3C-SiC in F-43m, Au on C's site, charge +3, no free-carrier scattering, 1e20 defects/cm³ by PBEsol (partly with r2SCAN force constants) + T-matrix and Boltzmann transport (remark: the same calculation in r2SCAN missed its lab check on dopants that give free carriers; the defect's scattering is probably a little low; from a small supercell, whose images affect the defect strongly) -> relative lowering of the 300 K lattice thermal conductivity 69 %, extra thermal resistivity at T = 300 K 4.6 m K/kW
zinc-blende InP, Zr dopant on an In site (Zr$_{In}$), charge state +1, free-carrier scattering neglected, defect concentration 1 × 10²⁰ cm⁻³ by r2SCAN + T-matrix and Boltzmann transport (remark: this method missed its lab check on dopants that give free carriers; the defect's scattering is probably a little low) -> relative lowering of the 300 K lattice thermal conductivity 52 %, extra thermal resistivity at T = 300 K 17 m K/kW
wurtzite ZnO in P6$_{3}$mc, Li interstitial defect (Li$_{i}$), defects of charge +1 at 1×10²⁰ cm⁻³, no scattering by free electrons or holes, mean over crystal directions by PBEsol (partly with r2SCAN force constants) + T-matrix and Boltzmann transport (remark: the same calculation in r2SCAN missed its lab check on dopants that give free carriers; the defect's scattering is probably a little low) -> relative lowering of the 300 K lattice thermal conductivity 22 %, extra thermal resistivity at T = 300 K 6.1 m K/kW
cubic BAs in F$\bar{4}$3m, Sb dopant on an As site (Sb$_{As}$), N$_{defect}$ = 1E+20 cm-3, zero defect charge by HSE06 (partly with r2SCAN force constants) + T-matrix and Boltzmann transport (remark: the same calculation in r2SCAN missed its lab check) -> relative lowering of the 300 K lattice thermal conductivity 85 %, extra thermal resistivity at T = 300 K 3.6 m K/kW
β-Si$_{3}$N$_{4}$, As dopant on a Si site (As$_{Si}$), defects of charge +1 at 1×10²⁰ cm⁻³, no scattering by free electrons or holes, mean over crystal directions by r2SCAN + T-matrix and Boltzmann transport (remark: this method missed its lab check on dopants that give free carriers; the defect's scattering is probably a little low; this method makes the pure crystal's conductivity far too high; a defect's relative effect may be much too large) -> relative lowering of the 300 K lattice thermal conductivity 44 %
zinc-blende GeSi, Cr dopant on a Si site (Cr$_{Si}$), ordered supercell, q = 0, 2 unpaired spins, defect density 1e20 cm⁻³ by HSE06 (partly with r2SCAN force constants) + T-matrix and Boltzmann transport (remark: the same calculation in r2SCAN missed its lab check; leaves out scattering by the defect's spin or reorientation; from a small supercell, whose images affect the defect strongly; the real, disordered material conducts heat much less well) -> relative lowering of the 300 K lattice thermal conductivity 65 %, extra thermal resistivity at T = 300 K 14 m K/kW
wurtzite AlN in P6$_{3}$mc, Cr dopant on an Al site (Cr$_{Al}$), isotropic average, defect density 1e20 cm-3, +1 charge state, 2 unpaired spins, electron-phonon scattering not included by HSE06 (partly with r2SCAN force constants) + T-matrix and Boltzmann transport (remark: the same calculation in r2SCAN missed its lab check on dopants that give free carriers; the defect's scattering is probably a little low; leaves out scattering by the defect's spin or reorientation) -> relative lowering of the 300 K lattice thermal conductivity 37 %, extra thermal resistivity at T = 300 K 1.8 m K/kW
rock-salt MgO, Cl dopant on an O site (Cl$_{O}$), charge state +1, free-carrier scattering neglected, defect concentration 1 × 10²⁰ cm⁻³ by HSE06 (partly with r2SCAN force constants) + T-matrix and Boltzmann transport (remark: the same calculation in r2SCAN missed its lab check on dopants that give free carriers; the defect's scattering is probably a little low) -> relative lowering of the 300 K lattice thermal conductivity 19 %, extra thermal resistivity at T = 300 K 4.3 m K/kW
ZnInGaO$_{4}$ in R3m, Na dopant on a Zn site (Na$_{Zn}$), ordered structure, charge state -1, phonon-carrier scattering neglected, defect concentration 1×10²⁰ cm⁻³, directionally averaged by r2SCAN + T-matrix and Boltzmann transport (remark: this method missed its lab check on dopants that give free carriers; the defect's scattering is probably a little low; the change in the bonds probably reaches beyond the atoms calculated; the real, disordered material conducts heat much less well; probably a little high, from the phonon mesh) -> relative lowering of the 300 K lattice thermal conductivity 7.8 %, extra thermal resistivity at T = 300 K 3.4 m K/kW
α-Ga2O3 in R-3c, P on Ga's site, neutral, 1e20 defects/cm³, averaged over directions by HSE06 (partly with r2SCAN force constants) + T-matrix and Boltzmann transport (remark: the same calculation in r2SCAN missed its lab check) -> relative lowering of the 300 K lattice thermal conductivity 13 %, extra thermal resistivity at T = 300 K 10 m K/kW
c-BN, Mo dopant on a B site (Mo$_{B}$), q = +1, S = 2/2, without phonon–carrier scattering, n$_{def}$ = 1×10²⁰ cm⁻³ by PBEsol (partly with r2SCAN force constants) + T-matrix and Boltzmann transport (remark: the same calculation in r2SCAN missed its lab check on dopants that give free carriers; the defect's scattering is probably a little low; leaves out scattering by the defect's spin or reorientation; from a small supercell, whose images affect the defect strongly) -> relative lowering of the 300 K lattice thermal conductivity 63 %, extra thermal resistivity at T = 300 K 1.9 m K/kW
monoclinic HfO2 in P21/c, C on Hf's site, charge -4, C relaxed off the site, like an interstitial beside a vacancy, no free-carrier scattering, 1e20 defects/cm³, averaged over directions by r2SCAN + T-matrix and Boltzmann transport (remark: this method missed its lab check on dopants that give free carriers; the defect's scattering is probably a little low; the host's anharmonic force constants fit less well than usual) -> relative lowering of the 300 K lattice thermal conductivity 35 %, extra thermal resistivity at T = 300 K 41 m K/kW
α-Al$_{2}$O$_{3}$ in R$\bar{3}$c, H interstitial defect (H$_{i}$), defects of charge -1 at 1×10²⁰ cm⁻³, no scattering by free electrons or holes, mean over crystal directions by PBEsol (partly with r2SCAN force constants) + T-matrix and Boltzmann transport (remark: the same calculation in r2SCAN missed its lab check on dopants that give free carriers; the defect's scattering is probably a little low) -> relative lowering of the 300 K lattice thermal conductivity 13 %, extra thermal resistivity at T = 300 K 4.0 m K/kW
bixbyite In$_{2}$O$_{3}$, F dopant on an O site (F$_{O}$), charge state +1, free-carrier scattering neglected, defect concentration 1 × 10²⁰ cm⁻³ by r2SCAN + T-matrix and Boltzmann transport (remark: this method missed its lab check on dopants that give free carriers; the defect's scattering is probably a little low; the change in the bonds probably reaches beyond the atoms calculated) -> relative lowering of the 300 K lattice thermal conductivity 2.7 %, extra thermal resistivity at T = 300 K 2.1 m K/kW
zinc-blende AlSb, vacant Al lattice site, charge state -3, free-carrier scattering neglected, defect concentration 1 × 10²⁰ cm⁻³ by PBEsol (partly with r2SCAN force constants) + T-matrix and Boltzmann transport (remark: the same calculation in r2SCAN missed its lab check on dopants that give free carriers; the defect's scattering is probably a little low; the change in the bonds probably reaches beyond the atoms calculated; from a small supercell, whose images affect the defect strongly; a lower structure may have been missed; this charge state may not be the stable one) -> relative lowering of the 300 K lattice thermal conductivity 64 %, extra thermal resistivity at T = 300 K 43 m K/kW
zinc-blende AlAs in F-43m, La on Al's site, neutral, 1e20 defects/cm³ by HSE06 (partly with r2SCAN force constants) + T-matrix and Boltzmann transport (remark: the same calculation in r2SCAN missed its lab check; from a small supercell, whose images affect the defect strongly) -> relative lowering of the 300 K lattice thermal conductivity 74 %, extra thermal resistivity at T = 300 K 29 m K/kW
zinc-blende GaAs in F-43m, Ru on Ga's site, charge +1, no free-carrier scattering, 1e20 defects/cm³ by r2SCAN + T-matrix and Boltzmann transport (remark: this method missed its lab check on dopants that give free carriers; the defect's scattering is probably a little low) -> relative lowering of the 300 K lattice thermal conductivity 16 %, extra thermal resistivity at T = 300 K 4.4 m K/kW
cubic GaP, H dopant on a P site (H$_{P}$), defect charge +2, H in a relaxed off-site position, scattering by free carriers excluded, 1e20 defects per cm³ by r2SCAN + T-matrix and Boltzmann transport (remark: this method missed its lab check on dopants that give free carriers; the defect's scattering is probably a little low; rough, as an atom is too loosely held to be harmonic) -> relative lowering of the 300 K lattice thermal conductivity 77 %, extra thermal resistivity at T = 300 K 32 m K/kW
Si-I, substitutional Cr dopant (Cr$_{Si}$), neutral defect with 2 unpaired electrons, concentration 1 × 10²⁰ cm⁻³ by PBEsol (partly with r2SCAN force constants) + T-matrix and Boltzmann transport (remark: the same calculation in r2SCAN missed its lab check; leaves out scattering by the defect's spin or reorientation; from a small supercell, whose images affect the defect strongly) -> relative lowering of the 300 K lattice thermal conductivity 47 %, extra thermal resistivity at T = 300 K 6.8 m K/kW
cubic diamond (C), substitutional Al dopant (Al$_{C}$), q = +1, S = 2/2, without phonon–carrier scattering, n$_{def}$ = 1×10²⁰ cm⁻³ by r2SCAN + T-matrix and Boltzmann transport (remark: this method missed its lab check on dopants that give free carriers; leaves out scattering by the defect's spin or reorientation; rough, as its spin state depends on the k-points; sensitive to a small gap between the defect's levels) -> relative lowering of the 300 K lattice thermal conductivity 73 %, extra thermal resistivity at T = 300 K 1.2 m K/kW
diamond-cubic Ge, substitutional Pt dopant (Pt$_{Ge}$), N$_{defect}$ = 1E+20 cm-3, zero defect charge by HSE06 (partly with r2SCAN force constants) + T-matrix and Boltzmann transport (remark: the same calculation in r2SCAN missed its lab check; rough, as its electronic state depends on the k-points; rough, as an atom is too loosely held to be harmonic; the force constants are rough) -> relative lowering of the 300 K lattice thermal conductivity 76 %, extra thermal resistivity at T = 300 K 48 m K/kW
wurtzite BeO, Ga dopant on a Be site (Ga$_{Be}$), defects of charge +1 at 1×10²⁰ cm⁻³, no scattering by free electrons or holes, mean over crystal directions by r2SCAN + T-matrix and Boltzmann transport (remark: this method missed its lab check on dopants that give free carriers; the defect's scattering is probably a little low) -> relative lowering of the 300 K lattice thermal conductivity 51 %, extra thermal resistivity at T = 300 K 3.0 m K/kW
rutile SnO$_{2}$ in P4$_{2}$/mnm, As dopant on a Sn site (As$_{Sn}$), defects of charge +1 at 1×10²⁰ cm⁻³, no scattering by free electrons or holes, mean over crystal directions by HSE06 (partly with r2SCAN force constants) + T-matrix and Boltzmann transport (remark: the same calculation in r2SCAN missed its lab check on dopants that give free carriers; the defect's scattering is probably a little low) -> relative lowering of the 300 K lattice thermal conductivity 14 %, extra thermal resistivity at T = 300 K 3.5 m K/kW
zinc-blende AlP in F-43m, B on P's site, charge -2, no free-carrier scattering, 1e20 defects/cm³ by PBEsol (partly with r2SCAN force constants) + T-matrix and Boltzmann transport (remark: the same calculation in r2SCAN missed its lab check on dopants that give free carriers; the defect's scattering is probably a little low) -> relative lowering of the 300 K lattice thermal conductivity 19 %, extra thermal resistivity at T = 300 K 2.8 m K/kW
cubic InAs in F$\bar{4}$3m, Ge dopant on an As site (Ge$_{As}$), charge state -1, free-carrier scattering neglected, defect concentration 1 × 10²⁰ cm⁻³ by HSE06 (partly with r2SCAN force constants) + T-matrix and Boltzmann transport (remark: the same calculation in r2SCAN missed its lab check on dopants that give free carriers; the defect's scattering is probably a little low; the change in the bonds probably reaches beyond the atoms calculated) -> relative lowering of the 300 K lattice thermal conductivity 10 %, extra thermal resistivity at T = 300 K 4.1 m K/kW
cubic BP, Mo dopant on a B site (Mo$_{B}$), q = +1, S = 2/2, without phonon–carrier scattering, n$_{def}$ = 1×10²⁰ cm⁻³ by HSE06 (partly with r2SCAN force constants) + T-matrix and Boltzmann transport (remark: the same calculation in r2SCAN missed its lab check on dopants that give free carriers; leaves out scattering by the defect's spin or reorientation; from a small supercell, whose images affect the defect strongly) -> relative lowering of the 300 K lattice thermal conductivity 75 %, extra thermal resistivity at T = 300 K 5.6 m K/kW
wurtzite GaN in P6$_{3}$mc, Rh dopant on a Ga site (Rh$_{Ga}$), defects of charge +2 at 1×10²⁰ cm⁻³, no scattering by free electrons or holes, mean over crystal directions by HSE06 (partly with r2SCAN force constants) + T-matrix and Boltzmann transport (remark: the same calculation in r2SCAN missed its lab check on dopants that give free carriers; the defect's scattering is probably a little low; from a small supercell, whose images affect the defect strongly) -> relative lowering of the 300 K lattice thermal conductivity 43 %, extra thermal resistivity at T = 300 K 3.2 m K/kW